Task: estimate the LAK result for Ge3Si3Sn2 [Pm] (remark: doubtful: it includes the strain energy of another functional's geometry).
Answer: energy of mixing from SnGe3 and SnSi3 in the Pmn21 structure 24.08 meV/atom

Task: estimate the DFT-HSE06 result for Ge2SiSn [Pmn21].
Answer: energy of mixing from SnGe3 and SnSi3 in the Pmn21 structure 6.658 meV/atom